O<sub>3</sub> on Ir(211) at an initial Cp coverage of 1.6 nm⁻², 1.82 nm² cell by RPBE//rev-vdW-DF2 (remark: the same calculation in rev-vdW-DF2 missed its lab check on clean surfaces; includes a transfer of charge that depends on the cell, and is probably overstated; an adsorbed state may be short-lived; only a state on top of the layer, and a chemisorbed one may have been missed; it may split as it lands) → adsorption energy E<sub>ads</sub> (negative = bound) -0.44 eV
rutile SnO2 (space group P42/mnm), Bi on Sn's site, charge 0, spin 1/2, about D2h symmetry, nucleus: Sn with 6 O at 2.06 to 2.07 Å, 4.75 Å from the atom with the most spin, mean of 4 alike by DD-PBE0 on HSE06 geometries (remark: the isotropic part lacks core polarization) → isotropic component of the tin-119 hyperfine tensor -36.1 MHz, anisotropic ¹¹⁹Sn hyperfine coupling constant b (A∥ = a + 2b) -0.18 MHz
scandium (space group P6<sub>3</sub>/mmc), (10-11) surface plane, 17.6 Å slab, relaxed in the 1×1 cell, cut between atomic planes 2.10 Å apart, for the Sc atom 0.40 Å below the outermost atom by r2SCAN (remark: a lower, probably false magnetic state was set aside) → vertical shift from the bulk lattice site (positive towards the vacuum) -0.13 angstrom, displacement parallel to the surface from the ideal bulk site 0.02 angstrom, shortest Sc-Sc interatomic distance 3.143 angstrom
aluminum nitride, Li–vacancy complex (Li<sub>Al</sub>–Va<sub>N</sub>), charge -2, spin 1/2, about Cs symmetry, nucleus: Al with 3 N at 1.92 to 1.96 Å, 2.99 Å from the atom with the most spin, mean of 2 alike by HSE06 → N↑ − N↓ in the atom's Voronoi cell 0.154 electrons, spin-up minus spin-down s occupation in the atom's PAW sphere 0.009 electrons, integrated p spin density inside the atomic PAW sphere 0.026 electrons, integrated d spin density inside the atomic PAW sphere 0.015 electrons
the gas-phase abstraction Rh(EtCp)(CO)2 + NH2 → Rh(cyclo[C(CH2CH2)CHCHCHCH])(CO)2 + NH3 by ωB97X-D3(BJ) → first reactant's reacting C–H bond length 1.10 angstrom, Mayer bond order of the first reactant's reacting carbon–hydrogen bond 0.97, net charge on the Rh atom in reactant 1 by Hirshfeld partitioning 0.21 e, reaction-centre C charge in the first reactant by Hirshfeld partitioning -0.12 e
C diffusion along the coincidence interface of Cu(111) with W(110), matched at 10:8 surface cells, rotated by 5.3°, W strained by -0.3% and -2.3% by r2SCAN (remark: this method missed its lab check; an idealized interface) → excess energy of C on a substitutional site over the most favorable C configuration there 0.78 eV, energy of the C interstitial relative to the lowest-energy C configuration there 0.00 eV
pre-reaction complex of the gas-phase protolysis Hf(OH)Cl<sub>3</sub> + H<sub>2</sub>O → Hf(OH)<sub>2</sub>Cl<sub>2</sub> + HCl, singlet by PBE0-D3(BJ)//ωB97X-D3(BJ) (remark: not checked against measurements) → ΔH(298 K) relative to separated reactants -61.4 kJ/mol
short-circuited Cr/BaTiO<sub>3</sub>/Cr heterostructure (tetragonal P4mm film, all layers (001)-oriented), 16 cation planes thick, ending in TiO2 below and BaO above, bcc Cr strained to fit the film, abrupt single-domain model, polarized away from the top interface by LDA on r2SCAN+rVV10 geometries (remark: the same calculation in HSE06 missed its lab check; carriers spilled into the film in r2SCAN+rVV10, so barriers and fields reflect a pinned band edge, not the interface; electrons in the film probably pin an interface's barrier) → n-type SBH (polarization away from the interface) -0.47 eV, conduction-band offset from the electrode Fermi level (P toward the interface) -0.02 eV, hole injection barrier at the electrode from which the polarization points away 2.26 eV, p-type SBH (polarization into the interface) 1.81 eV